Simulation summary

Q: What does r²SCAN+rVV10 give for RbZr4N5 [R-3m]?
A: The net magnetic moment μ is 0.00 μB per atom.

Q: What does r²SCAN give for Eu1 Hf1 N2 [R-3m]?
A: The D<sub>calc</sub> is 10.91 g/cm³, the E<sub>hull</sub> (compound itself excluded from the hull) is -64 meV atom⁻¹, the cohesive energy is 6.29 eV per atom and the D(E<sub>F</sub>) is 0.56 per eV per atom.

Q: What does our DFT code (PBEsol) give for the Si supercell with 1 Cu, 1 Si and 2 H inserted (q = +1, structure 598463)?
A: The relative energy (starting structure = 0) is -0.47 eV.

Task: estimate the RPBE result for the (110) facet of Co1 Si2 Sm1 [Cmcm] (remark: on (110), nearest to Si).
Answer: activation barrier E<sub>a</sub> for dissociating gaseous N<sub>2</sub> on the surface, calculated with the RPBE functional 1.21 eV, RPBE activation energy for N<sub>2</sub>* dissociation 1.61 eV, N<sub>2</sub> dissociation TS energy (RPBE) 1.21 eV and RPBE dissociative adsorption energy of N<sub>2</sub> (adjacent fragments) -0.07 eV

Q: What does r²SCAN give for BiScGeTe4 [P21/m]?
A: The V/N is 33.9 Å³/atom.

Task: estimate the HSE06 result for F11 Pr1 Zr2 [Ibam] (remark: 4f levels left out).
Answer: computed E<sub>g</sub> (direct) 8.33 eV

Task: estimate the r²SCAN+rVV10 result for Ba1 Ca3 Te4 [R-3m].
Answer: formation energy from the elements -1.95 eV per atom

Task: estimate the r²SCAN result for ThCr2Si2-type LaNi<sub>2</sub>As<sub>2</sub>.
Answer: formation energy from the elements -0.90 eV per atom

Task: estimate the r²SCAN+rVV10 result for antiperovskite La<sub>3</sub>InN.
Answer: computed bandgap energy 0.00 eV

Task: estimate the r²SCAN+rVV10 result for F6 Ni1 Zn1 [P-31c].
Answer: net magnetic moment μ 0.00 μB per atom

Q: What does r²SCAN+rVV10 give for the (110) facet of Ta1 Te4 Tl3 [I-43m]?
A: The ionization potential (semilocal DFT) is 5.09 eV and the semilocal EA is 3.41 eV.

Task: estimate the PBE result for the (010) facet of Cu1 Te4 Zn3 [Pmn2<sub>1</sub>].
Answer: E<sub>surf</sub> 0.24 J/m2

Task: estimate the r²SCAN+rVV10 result for the (201) surface of La2Ni2Cd [P4/mbm] (no spin).
Answer: workfunction 2.84 eV

Q: What does HSE06 defect energies in mass action give for 4H-SiC grown at T = 2100 °C with anion share 1 and doped with Al to 10^20.3 cm^-3 (remark: in holes, at the solubility limit)?
A: The log10 of the doping limit in cm⁻³ is 19.20.

Q: What does r²SCAN+rVV10 give for O12 Pb5 Sr2 [C2/m]?
A: The formation energy from the elements is -1.45 eV per atom.

Q: What does r²SCAN give for the (001) facet of K2 Pd6 Sb1 [C2/m]?
A: The workfunction is 3.00 eV.

Task: estimate the r²SCAN result for the (01-12) facet of rhombohedral CaUO<sub>4</sub>.
Answer: IP 6.79 eV

Q: What does our DFT code (r²SCAN) give for CuGaO<sub>2</sub> containing 10^20.45 Na atoms/cm³, grown at 1100 °C, anion richness 1 (0 = anion-poor, 1 = anion-rich) and copper share 1?
A: The log₁₀(p/cm⁻³) is 20.24, the compensating charge density (log10 of the value in cm⁻³) is 16.19, the log₁₀ solid solubility (cm⁻³) is 20.49 and the solute supersaturation Δμ is -0.0128 eV.

Task: estimate the PBE result for B2 La1 Ru3 [P6/mmm].
Answer: formation energy from the elements -0.40 eV per atom

Q: What does r²SCAN+rVV10 give for Hf6 Mg2 Na2 Tc5 [I4/mmm] (remark: metallic, and in good metals electrons carry most of the heat)?
A: The Debye sound velocity is 2.04 km s⁻¹, the longitudinal sound velocity along the fastest direction is 4.76 km s⁻¹, the slowest speed of sound in any crystal direction is 1.46 km s⁻¹, the acoustic impedance Z (polycrystal) is 31.7 MRayl and the Cahill minimum thermal conductivity κ<sub>min</sub> at 300 K is 0.53 W/(m·K).

Task: estimate the r²SCAN+D4 result for Br2 Mo1 O2 [Cc].
Answer: V/N 22.7 Å³/atom

Task: estimate the r²SCAN result for the (112) surface of W2NiB2 [Immm] (no spin).
Answer: E<sub>surf</sub> 3.16 J/m2

When Au1 F4 K1 (I4/mcm) is measured, the density is 5.07 g/cm³ (KBrF4 type, powder, X-ray density).
Q: What does r²SCAN give for Au1 F4 K1 [I4/mcm]?
A: The D<sub>calc</sub> is 5.07 g/cm³, the E<sub>hull</sub> (compound itself excluded from the hull) is -109 meV atom⁻¹ and the cohesive energy is 3.26 eV per atom.

Q: What does DD-RSH-CAM with spin-orbit coupling give for Tl2BeCl4 [Pnma]?
A: The computed bandgap energy is 5.86 eV.

Task: estimate the RPBE result for the (103) facet of Ag2 Ge2 Sm1 [I4/mmm].
Answer: activation barrier E<sub>a</sub> for dissociating gaseous H<sub>2</sub> on the surface, calculated with the RPBE functional 0.66 eV, RPBE dissociative adsorption energy of H<sub>2</sub> (adjacent fragments) 0.37 eV and H<sub>2</sub> dissociation TS energy (RPBE) 0.66 eV

Q: What does our DFT code (r²SCAN) give for ZnTe, doped with 10^19.3 cm⁻³ P, grown at 1000 °C with anion share 0.23 (remark: in holes, at the solubility limit)?
A: The log10 of the doping limit in cm⁻³ is 20.42.

Q: What does r²SCAN give for CuBe3Al2 [R-3m]?
A: The V/N is 10.8 Å³/atom.

Q: What does HSE06 give for Bi1 O8 P2 Tl1 [C2/m]?
A: The computed E<sub>g</sub> (direct) is 4.11 eV.

Task: estimate the r²SCAN+rVV10 result for the (001) surface of CaRuSiH [P4/nmm].
Answer: E<sub>surf</sub> 1.35 J/m2

Task: estimate the PBE result for the (11-20) facet of Au1 Ba1 [P-6m2].
Answer: workfunction 2.57 eV

Task: estimate the VASP (PBEsol) result for Si:P ([P] = 3×10¹⁴ cm⁻³) (remark: the next with an even envelope).
Answer: spacing to the next energy level 7.21 meV

Q: What does r²SCAN+rVV10 give for Au1 Si3 Th2 [Imm2]?
A: The formation energy from the elements is -0.81 eV per atom.